Calculated properties

Crystal & Symmetry & Case & Theory & Remark & N↑ − N↓ summed over all Hf atoms [electrons] & N↑ − N↓ summed over all Ir atoms [electrons] & N↑ − N↓ summed over all O atoms [electrons] \\
\hline
monoclinic HfO2 & P21/c & Ir on Hf's site, charge +2, spin 3/2, about C1 symmetry & HSE & the ground state is unsure & 0.02 & 1.64 & 1.34 \\